Simulation summary

Compound & Case & Functional & Remark & Result \\
\hline
a-HfO$_2$ with OH coverage of 6.7 nm⁻² & Cl atom (bonded to Al; accepting an H bond from O) of intact adsorbed AlMeCl2, at a coverage of 0.84/nm² & r²SCAN ΔSCF on r²SCAN+rVV10 geometries & its lab check passed, but had no case like this; one small patch, and a learned potential made the glass; partly dissociated, with a bond stretched by over 18% & core-level Cl 2p3/2 binding energy (from the vacuum level of the adsorbate-free surface, calibrated to one measured line) 203.00 eV \\
Ir(111)-(2×2) with 0.25 ML of O in fcc sites & Cl atom (in ClSn; bonded to Sn) of reacted SnCl4 (split into ClSn (on Ir) and 3 × Cl (on Ir)), at a coverage of 0.98/nm² & PBEsol ΔSCF on r²SCAN+rVV10 geometries & its lab check passed, but had no case like this; other products may be lower & core-level Cl 2p3/2 binding energy (from the Fermi level, calibrated to one measured line) 197.78 eV \\
clean monoclinic ZrO$_2$(-111) surface & Cl atom (bonded to Ta, and to Zr of the surface; one of 2 alike) of intact adsorbed TaCl5, at a coverage of 0.75/nm² & PBEsol ΔSCF on r²SCAN+rVV10 geometries & its lab check passed, but had no case like this & core-level Cl 2p3/2 binding energy (from the vacuum level of the adsorbate-free surface, calibrated to one measured line) 203.88 eV \\
clean Pd(111) & Cl atom (in ClSi; bonded to Si) of reacted Si2Cl6 (split into Cl3Si (on Pd), 2 × Cl (on Pd) and ClSi (on Pd)), at a coverage of 0.95/nm² & r²SCAN ΔSCF on r²SCAN+rVV10 geometries & its lab check passed, but had no case like this; other products may be lower & core-level Cl 2p3/2 binding energy (from the Fermi level, calibrated to one measured line) 199.07 eV \\
OH- and H-passivated Si(100)-2×1 (one of each per dimer, OH lining one side of the row and H the other) & Cl atom (bonded to Sn; Cl-Sn 2.34 Å) of intact adsorbed SnCl4, at a coverage of 0.85/nm² & HSE06 ΔSCF on r²SCAN+rVV10 geometries & its lab check passed, but had no case like this; the surface is metastable, as it has a lower form; at best metastable, as a reacted form is lower; less sure, as electrons probably drifted into a level that the hole pulls down & core-level Cl 2p3/2 binding energy (from the vacuum level of the adsorbate-free surface, calibrated to one measured line) 203.43 eV \\
bare Cu(111) & Cl atom (in Cl3W; bonded to W; one of 3 alike) of the adsorbed product of the step WCl4* → WCl3* + Cl* (earlier: WCl5 dissociates at its bond to Cl), coverage 1.14 per nm² & RPBE ΔSCF on r²SCAN+rVV10 geometries & its lab check passed, but had no case like this; the product may have lower forms & core-level Cl 2p3/2 binding energy (from the Fermi level, calibrated to one measured line) 198.75 eV \\
low-cristobalite SiO$_2$ (101) facet terminated by single silanols at 4.9/nm² & Cl atom (bonded to W; one of 2 alike) of intact adsorbed WO2Cl2, at a coverage of 0.61/nm² & HSE06 ΔSCF on r²SCAN+rVV10 geometries & its lab check passed, but had no case like this & core-level Cl 2p3/2 binding energy (from the vacuum level of the adsorbate-free surface, calibrated to one measured line) 205.71 eV \\
amorphous Si$_2$N$_2$O terminated with 1.7 NH$_2$, 3.4 OH and 3.4 NH per nm² & Cl atom (bonded to Al; accepting an H bond from N; one of 3 alike) of intact adsorbed AlCl3, at a coverage of 0.85/nm² & r²SCAN ΔSCF on r²SCAN+rVV10 geometries & its lab check passed, but had no case like this; one small patch, and a learned potential made the glass; the surface is metastable, as it has a lower form; a bond of the surface opens & core-level Cl 2p3/2 binding energy (from the vacuum level of the adsorbate-free surface, calibrated to one measured line) 203.25 eV \\
β-Si$_3$N$_4$ (0001) with surface densities of 6.0 nm⁻² for NH$_2$ and 6.0 nm⁻² for NH & Cl atom (in Cl2H3N2Si; bonded to Si; one of 2 alike) of the adsorbed product of the step N-SiCl3* + N2H4 → N-SiCl2(NHNH2)* + HCl (earlier: SiCl4 binds at N-H and loses Cl as HCl), at a coverage of 0.67/nm² & r²SCAN ΔSCF on r²SCAN+rVV10 geometries & its lab check passed, but had no case like this; the product may have lower forms & core-level Cl 2p3/2 binding energy (from the vacuum level of the adsorbate-free surface, calibrated to one measured line) 204.22 eV \\
hydroxylated wurtzite ZnO(10-10), with 3.0 terminal OH, 3.0 bridging OH and 3.0 H$_2$O per nm² of surface & Cl atom (in Cl3Si; bonded to Si; one of 3 alike) of the adsorbed product of the step O-H* + SiCl4 → O-SiCl3* + HCl, at a coverage of 0.75/nm² & HSE06 ΔSCF on r²SCAN+rVV10 geometries & its lab check passed, but had no case like this; the product may have lower forms & core-level Cl 2p3/2 binding energy (from the vacuum level of the adsorbate-free surface, calibrated to one measured line) 204.89 eV \\
bare cubic TaN(100), distorted & Cl atom (bonded to Ti, and to Ta of the surface; one of 4 alike) of intact adsorbed TiCl4, coverage 0.65 per nm² & PBEsol ΔSCF on r²SCAN+rVV10 geometries & its lab check passed, but had no case like this; the thin slab distorts; the surface is metastable, as it has a lower form; the slab is probably too thin, so it may be 0.4 eV off & core-level Cl 2p3/2 binding energy (from the Fermi level, calibrated to one measured line) 199.41 eV \\
clean Ta(110) & Cl atom (bonded to 3 Ta of the surface) of reacted TaCl5 (split into Cl3Ta (on Ta) and 2 × Cl (on Ta)), at a coverage of 0.81/nm² & r²SCAN ΔSCF on r²SCAN+rVV10 geometries & its lab check passed, but had no case like this; other products may be lower & core-level Cl 2p3/2 binding energy (from the Fermi level, calibrated to one measured line) 199.67 eV \\